formula & space group & system & method & remark & result \\
\hline
dissociative (e,2e) ionization of gas-phase Ti(CF$_3$)Cl$_3$ to CF$_3$⁺ and neutral TiCl$_3$ & - & - & B2GP-PLYP-D3(BJ)//ωB97X-D3(BJ) & not checked against measurements & thermochemical threshold energy at 0 K 11.16 eV \\
gaseous ZrCl2(OiPr) & - & name: dichloro(isopropoxo)zirconium & ωB97X-D3(BJ) & - & zero-point energy 2.744 eV \\
zinc-blende InP & F-43m & S on P's site, charge +1, no free-carrier scattering, 1e20 defects/cm³, 300 K, relaxation-time approximation & r²SCAN + T-matrix and Boltzmann transport & this method missed its lab check on dopants that give free carriers; the defect's scattering is probably a little low & phonon frequency (below which 50% of the heat is carried) 1.4 THz; phonon mean free path (below which 50% of the heat is carried) 500 nm \\
gaseous AlF2(NH2) & - & name: amidodifluoroaluminium & ωB97M-V//ωB97X-D3(BJ) & - & N 2p share of the orbital emptied by vertical ionization 92 %; Al 3p share of the orbital emptied by vertical ionization 5 %; root-mean-square radius of the orbital emptied by vertical ionization 1.1 Å \\
a-Si$_3$N$_4$ with 4.3 NH$_2$/nm² and 4.3 NH/nm² & - & reaction BuNH2 → C4H10N* + H* (by N-H scission, opening one of the surface's Si-N bonds; BuNH2 = butylamine), A = 1.16 nm² per cell & HSE06-D3(BJ)//r²SCAN+rVV10 & r2SCAN+rVV10 missed its lab check on barriers; its edge-sharing tetrahedra may be unusually reactive; one patch of a glass that a learned potential made; the slab has a lower form & activation barrier (from the adsorbed state) 1.60 eV; transition-state energy (relative to the separated reactants) 0.68 eV \\
m-ZrO$_2$ & - & C substitutional on O (C$_{O}$), charge +1, spin 1/2, on the O site with 3 Zr at a mean 2.09 Å, about C1 symmetry, nucleus: O with 4 Zr at 2.12 to 2.30 Å, 2.6 Å from the atom with the most spin & r²SCAN on HSE06 geometries & this charge is never the stable one; the sign means little, as η is near 1 & quadrupole coupling eQVzz/h of ¹⁷O 1.01 MHz \\
first intermediate in the aqueous cleavage of the Si-O bond of Si(OH)2F-OSi(OH)3 (a cluster model of SiO2) by acetic acid & - & 3 further explicit waters, etchant at 1 mol/L, associative path; at this point: adduct & ωB97M-V/SMD//B3LYP-D4 & - & Si-O Wiberg bond order (bond to the leaving group) 0.69; intrinsic atomic orbital charge on the central Si 1.93 e; intrinsic atomic orbital charge on the leaving O -1.02 e \\
rutile-type TiO$_2$ with 4 In and 4 Sb substituted on the Ti sublattice per 8-formula-unit cell & - & lowest in energy of the arrangements tried, relaxed to σ$_{ij}$ = 0, P$\bar{4}$21m space group & DD-PBE0 on r²SCAN+rVV10 geometries & not checked against measurements & theoretical band gap 2.94 eV \\
ZrO$_2$ with the monoclinic P21/c structure and dual cation substitution by La (6.25%) and V (6.25%) & - & stress-free, Zr$_{28}$La$_2$V$_2$O$_{64}$ SQS supercell, one configuration & r²SCAN+rVV10 & - & effective coordination number of La 6.5; mean bond length of La 2.364 Å; effective coordination number of Zr 6.4; mean bond length of Zr 2.133 Å; effective coordination number of V 4.3; mean bond length of V 1.808 Å \\
ε-TaN(10$\bar{1}$1) surface reaction TaNI$_4$(ad) + H(ad) → TaNI$_3$(ad) + HI(ad) (N termination) & - & - & RPBE//rev-vdW-DF2 & only an estimate, as no saddle converged & activation barrier from the separately adsorbed reactants 2.27 eV \\
orthorhombic RhSi & - & - & LAK & not checked against measurements & Fermi surface area summed over both spins 10.4 Å⁻²; mean Fermi velocity 3.75 ×10⁵ m/s; density of states at the Fermi level 0.256 states/(eV atom) \\
one Au adatom on unsupported pentagonal single-layer PdSe$_2$ & - & - & HSE06 & depends on the cell's size; not checked against measurements & binding energy of the free neutral atom to the sheet (positive if bound) 1.01 eV \\
amorphous InGaZnO$_4$ with a low mass density of 5.53 g cm⁻³ & - & O atom (bonded to 1 In, 1 Ga and 1 Zn; 2.92 Å from the defect) at an O vacancy (charge +2; the missing O was bonded to 2 In, 1 Ga and 1 Zn; nearest metals Zn at 2.2 Å, In at 2.5 Å, In at 2.6 Å, Ga at 3.0 Å and Ga at 3.3 Å) & LAK on r²SCAN geometries & such values missed their lab check; a learned potential made the glass; includes a lasting rearrangement of the glass & quadrupole coupling C_Q of ¹⁷O 5.11 MHz \\
diamond-cubic Ge & - & Ag at a substitutional site (Ag$_{Ge}$), total magnetization (μB): 1 for q = 0, 2 for q = -1 & r²SCAN + one-dimensional multiphonon theory with HSE06 coupling & the spin is unsure; the carrier changes its orbital on the way; depends on the cell's size; from an extrapolated curve; other routes probably dominate; such values missed their lab check badly, and real capture can be far faster & direct multiphonon capture cross-section at 300 K (hole capture at charge -1) 4e-16 cm² \\
monoclinic Hf$_{0.5}$Zr$_{0.5}$O$_2$, space group P21/c, doped with gallium (18.8% of cation sites) and containing 4.69% compensating oxygen vacancies & - & stress-free, Hf$_{13}$Zr$_{13}$Ga$_6$O$_{61}$ SQS supercell, one configuration & r²SCAN+rVV10 & not checked against measurements & theoretical band gap (counting any defect levels) 4.21 eV \\
a free-standing (101) film of 5 cation layers cut from tetragonal (P42/nmc) HfO2 & - & indexed on a 3.6 × 3.6 × 5.2 Å cell, with 1 × (O replaced by 2 F) on each face per 45 Å² cell & r²SCAN+rVV10 & not checked against measurements; it may have no barrier to the lower form; only metastable & mean bond length of F bound to 1 cation (at the surface) 1.90 Å; mean Bader charge of F bound to 1 cation (at the surface) -0.68 e; mean bond length of F bound to 2 cations (at the surface) 2.22 Å; mean Bader charge of F bound to 2 cations (at the surface) -0.78 e; mean bond length of O bound to 3 cations (at the surface) 2.15 Å; mean Bader charge of O bound to 3 cations (at the surface) -1.32 e \\
the gas-phase dissociative ionization e⁻ + PdCp(NH2) → Pd(NH2)⁺ + Cp + 2 e⁻ & - & - & ωB97M-V//ωB97X-D3(BJ) & not checked against measurements & thermochemical threshold energy at 0 K 9.85 eV \\
α-quartz SiO2 & P3221 & C on O's site next to S on O's site, charge 0, atom: S with 1 C at 1.78 Å and 2 Si at 2.16 to 2.23 Å, part of the defect & r²SCAN ΔSCF & such values missed their lab check, which had only other elements & core-level S 2p binding-energy shift (relative to S on O's site at charge 0) 1.65 eV; initial-state part of the S 2p shift (relative to S on O's site at charge 0) 1.92 eV; final-state (screening) part of the S 2p shift (relative to S on O's site at charge 0) -0.27 eV \\
surface-chlorinated rutile-type TiO$_2$(110) with Cl areal densities of 2.6 nm⁻² (terminal) and 2.6 nm⁻² (bridging) & - & etch step *TiCl2 + *O + HF(g) + H2O(g) → *TiCl2-F + *O-H + H2O(g) (HF splitting its H-F bond over TiCl2 and O, with H2O as the proton's relay), site with one Ti initially coordinated to four O (1.83, 1.84, 1.96, 2.01 Å) and two Cl (2.47, 2.50 Å), 1.15 nm² surface cell & rev-vdW-DF2//r²SCAN+rVV10 & not checked against measurements; a barrierless path may exist; a higher saddle may lie on the way; includes the strain of a crowded layer; other bonds change too; sensitive to the slab's thickness; the barrier may be largely the molecule's release from another site; the saddle covers only a later part of the step & overall barrier (largest rise from any state to a later one, desorption included) 1.48 eV \\
diamond cubic Si & - & Sn at a substitutional site (Sn$_{Si}$), neutral charge state & PBEsol & - & distance from Sn to Si (the 4 nearest Si) 2.52 Å; stretching force constant between Sn and Si (the 4 nearest Si) 7.9 eV/Å² \\
an isolated pair of neutral Rb and Pd atoms & - & lowest electronic state found, relative to the separate atoms & scalar-relativistic PBE0 & not checked against measurements & interaction energy (2.2 Å apart) -0.553 eV; interaction energy (2.4 Å apart) -0.992 eV \\
reaction Ru(EtCp)2* + O* → Ru(cyclo[C(CHCH3)CHCHCHCH])(EtCp)* + OH* on Ru(0001) & - & - & harmonic transition-state theory on optB88-vdW//rev-vdW-DF2 & the same calculation in rev-vdW-DF2 missed its lab check on barriers; no saddle, and the path may rise further & log10 of the forward rate constant in s⁻¹ (200 °C, per site at unit coverages) -1.5; log10 of the forward rate constant in s⁻¹ (300 °C, per site at unit coverages) 1.0; log10 of the forward rate constant in s⁻¹ (400 °C, per site at unit coverages) 2.8; log10 of the backward rate constant in s⁻¹ (300 °C, per site at unit coverages) -9.4 \\
zincblende SiC & - & Ni at an interstitial site (Ni$_{i}$), neutral charge state & PBEsol (partly with r²SCAN force constants) + T-matrix and Boltzmann transport & the same calculation in r2SCAN missed its lab check; may not be converged in the phonon mesh & threshold defect concentration (lowering the lattice thermal conductivity at 300 K by 10%) 2.5e+18 cm⁻³; threshold defect concentration (lowering the lattice thermal conductivity at 300 K by 50%) 7e+19 cm⁻³ \\
Σ9 (221)[1$\bar{1}$0] symmetric tilt boundary in fcc Au & - & - & PBEsol & the same calculation in r2SCAN missed its lab check & grain boundary energy 0.422 J/m² \\
gaseous Cr(PF3) & - & name: (trifluorophosphine)chromium & ωB97M-V//ωB97X-D3(BJ) & the quintet is spin-contaminated, so the true gap may differ much & electronic energy of the quintet relative to the septet 0.24 eV \\
clean RuAl(110) & - & Al atom (bonded to C and 2 Cl, and to 2 Ru and Al of the surface) of intact adsorbed AlMeCl2, coverage = 1.00/nm2 & r²SCAN+rVV10 & at best metastable, as a reacted form is lower & bond length Al-C 1.95 Å; bond length Al-Cl 2.22 Å; shortest bond length Al-Ru (to the surface) 2.68 Å; longest bond length Al-Ru (to the surface) 2.69 Å; bond length Al-Al (to the surface) 2.73 Å; height above the adsorbate-free surface's top heavy atom 2.2 Å \\
amorphous phosphosilicate with a 1:8 phosphorus-to-silicon atom ratio (represented by Si$_{32}$P$_4$O$_{74}$) & - & reaction P=O + H2O → P(OH)-OH of one molecule with one P=O bond, at one 1.46 Å bond picked as typical, with the attacked P bonded to 4 O, and the double bond's O to 1 P & r²SCAN+rVV10 & this method missed its lab check on reaction energies; the glass is a bond-switching model & reaction energy (from the free gas and the empty glass, negative if favourable) 0.30 eV \\
Nb single atom on free-standing graphene with a V_C defect whose 3 nearest-neighbour atoms are substituted by N & - & - & RPBE on r²SCAN+rVV10 geometries & the same calculation in r2SCAN+rVV10 missed its lab check & binding energy (at its deepest site, against the free atom, positive if bound) 5.58 eV; energy relative to an adatom on the pristine sheet (at its deepest site) -4.85 eV \\
gaseous CuF2⁺ & - & triplet, cation of: copper difluoride & r²SCAN-D4//ωB97X-D3(BJ) & the singlet is spin-contaminated, so the true gap is probably about twice this; a ground state's spin is unsure; an electronic state is unsure & electronic energy of the singlet relative to the triplet 0.44 eV \\
oxygen interstitial defect in a-In-Zn-O, In/Zn = 1/3 & - & at a site where it rests at charge 0 as a peroxide ion, with O bonded to Zn at 1.95 Å, In at 2.21 Å, and O bonded to Zn at 1.95 Å, Zn at 2.06 Å, Fermi level at the conduction band minimum, against ½O2 & DD-PBE0 & a learned potential made the glass; not checked against measurements, and a related check on crystals missed; one site in one model; includes a lasting rearrangement of the glass & formation energy (charge -2) -0.72 eV \\
interstitial H in amorphous In-Ga-Zn oxide (In:Ga:Zn = 1:3:6) & - & 154-atom sample no. 2 & r2SCAN & a learned potential made the glass; the activation energy is too high, to judge by measurements & long-range migration barrier from the deepest site (charge +1) 1.25 eV \\
amorphous Ta$_2$O$_5$ surface with an OH density of 4.7 nm⁻² & - & reaction O-H* + SiMe2(NMe2)2 → O-SiMe2(NMe2)* + HNMe2 (SiMe2(NMe2)2 = bis(dimethylamino)dimethylsilane), A = 1.27 nm² per cell & r²SCAN+rVV10 & not checked against measurements; one patch of a glass that a learned potential made; the slab has a lower form & reaction energy (from the separated reactants to the adsorbed products) -2.01 eV; reaction energy (from the separated reactants to the separated products) -1.26 eV; reaction energy (from the separated reactants to the separated products, with the surface annealed) -1.68 eV; desorption energy of the gaseous product 0.75 eV \\